According to SCAN+rVV10, a thin film exposing the (100) face of Mg2Ag2In (film thickness ~8 Å, plane indexed on the ordered lattice, Hg replacing the outermost Ag atoms) has a work function φ of 4.14 eV. According to optPBE-vdW, a thin film exposing the (100) face of BaCuGe3 (film thickness ~9 Å, plane indexed on the ordered lattice, Au replacing the outermost Cu atoms) has a work function φ of 3.79 eV. According to r²SCAN, a VNiGa(10-10) slab in P63/mmc (thickness t = 10.7 Å) has a work function φ of 5.12 eV. At the HSE level, the (100) surface of TiMo in Pmmn (6.6 Å film) shows a work function φ of 4.70 eV.